| crystal | symmetry | system | theory | result |
|---|---|---|---|---|
| La2MgSiN4 | P3121 | - | r2SCAN+rVV10 | density 5.46 g/cm³; cohesive energy 5.82 eV/atom |
| Fe2VAl | P4/mmm | - | r2SCAN meta-GGA | density 6.96 g/cm³; energy above competing phases 12 meV/atom; cohesive energy 4.65 eV/atom |
| Ac2Ir2O7 | Fd-3m | - | r2SCAN meta-GGA | density 10.32 g/cm³; energy above competing phases 93 meV/atom; cohesive energy 5.87 eV/atom; states at Fermi level 0.38 per eV per atom |
| Ca4ZnO5 | I4/m | - | r2SCAN meta-GGA | density 3.92 g/cm³; energy above competing phases 65 meV/atom; cohesive energy 5.24 eV/atom |
| CaGeF6 | R-3 | - | r2SCAN meta-GGA | density 3.28 g/cm³; energy above competing phases -38 meV/atom; cohesive energy 4.71 eV/atom |
| CaY2O4 | Cmcm | - | DFT (PBEsol) | density 4.83 g/cm³; energy above competing phases 72 meV/atom |
| Ta2Ru3Te | I4/mmm | - | r2SCAN meta-GGA | density 11.01 g/cm³; energy above competing phases 95 meV/atom; cohesive energy 6.50 eV/atom; states at Fermi level 0.14 per eV per atom |
| Zr3Si4SbSe | Amm2 | - | r2SCAN meta-GGA | density 5.84 g/cm³; energy above competing phases 7 meV/atom; cohesive energy 5.37 eV/atom; states at Fermi level 0.20 per eV per atom |
| In4SnTe4 | Pa-3 | - | r2SCAN+rVV10 | density 5.93 g/cm³; energy above competing phases 16 meV/atom; cohesive energy 3.05 eV/atom |
| Ni3GeV4O16 | P2/m | - | r2SCAN+U | density 4.35 g/cm³; energy above competing phases 68 meV/atom |
| Ta2Nb5B4C4 | Immm | - | r2SCAN meta-GGA | density 9.33 g/cm³; energy above competing phases -1 meV/atom; cohesive energy 7.65 eV/atom; states at Fermi level 0.19 per eV per atom |
| PbCu6MnW8O32 | C2 | - | r2SCAN+U | density 7.95 g/cm³ |
| Ni6BP2 | I4/mmm | - | r2SCAN meta-GGA | density 7.18 g/cm³; energy above competing phases 60 meV/atom; cohesive energy 4.94 eV/atom; states at Fermi level 0.57 per eV per atom |
| La3SnN | Pm-3m | - | r2SCAN meta-GGA | density 6.84 g/cm³ |
| Tl8Ru8O27 | C2 | - | r2SCAN+U | density 9.03 g/cm³; energy above competing phases 20 meV/atom |
| MoOsIr3 | C2/m | spin polarization neglected | r2SCAN meta-GGA | density 20.02 g/cm³; cohesive energy 7.28 eV/atom; states at Fermi level 0.609 per eV per atom |
| Zr5CuHg4 | P4/m | spin polarization neglected | r2SCAN meta-GGA | density 10.78 g/cm³; cohesive energy 3.60 eV/atom; states at Fermi level 0.964 per eV per atom |
| rhodium phosphate | Cmcm | - | r2SCAN meta-GGA | density 5.15 g/cm³; energy above competing phases 11 meV/atom; cohesive energy 5.07 eV/atom |
| BaZn3Al2 | Pnma | - | DFT-LDA | density 5.56 g/cm³; energy above competing phases 32 meV/atom; states at Fermi level 0.30 per eV per atom |
| NaLiMgGeSe4 | I-4 | - | r2SCAN+rVV10 | density 3.69 g/cm³; energy above competing phases 5 meV/atom; cohesive energy 3.47 eV/atom |
| Tl2Ga2Se3S | Aea2 | - | r2SCAN meta-GGA | density 6.34 g/cm³; energy above competing phases 20 meV/atom; cohesive energy 3.24 eV/atom |
| Pd2GaSi | P21 | - | r2SCAN meta-GGA | density 8.98 g/cm³; energy above competing phases 68 meV/atom; cohesive energy 4.44 eV/atom; states at Fermi level 0.32 per eV per atom |
| Ti2CH | R-3m | - | r2SCAN meta-GGA | density 4.55 g/cm³; cohesive energy 5.60 eV/atom; states at Fermi level 0.557 per eV per atom |
| GdYBi22Cu8O48 | P1 | - | r2SCAN+U | density 8.62 g/cm³; energy above competing phases 82 meV/atom |
| PdPtInPb | Cmcm | - | DFT (PBEsol) | density 13.48 g/cm³; energy above competing phases 48 meV/atom; states at Fermi level 0.38 per eV per atom |
| Al2BiSb | R3m | - | r2SCAN+rVV10 | density 5.24 g/cm³; energy above competing phases 17 meV/atom; cohesive energy 3.31 eV/atom |
| BaCo2Al9 | P6/mmm | - | r2SCAN meta-GGA | density 3.89 g/cm³; energy above competing phases -61 meV/atom; cohesive energy 4.07 eV/atom; states at Fermi level 0.13 per eV per atom |
| Zr3Bi2N2 | R-3m | - | r2SCAN meta-GGA | density 8.81 g/cm³; energy above competing phases 80 meV/atom; cohesive energy 5.64 eV/atom; states at Fermi level 0.35 per eV per atom |
| CaHg2Te | P4/mmm | - | r2SCAN+rVV10 | density 7.34 g/cm³; energy above competing phases 285 meV/atom; cohesive energy 2.23 eV/atom; states at Fermi level 0.18 per eV per atom |
| Ti11Si5 | Amm2 | - | r2SCAN meta-GGA | density 4.41 g/cm³; energy above competing phases 72 meV/atom; cohesive energy 5.28 eV/atom; states at Fermi level 0.69 per eV per atom |
| Re2B3 | P63/mmc | - | DFT (PBEsol) | density 14.04 g/cm³; energy above competing phases 15 meV/atom; states at Fermi level 0.31 per eV per atom |
| Sr2CuSiI | P63/mmc | - | r2SCAN+rVV10 | density 4.60 g/cm³; energy above competing phases -80 meV/atom; cohesive energy 3.82 eV/atom |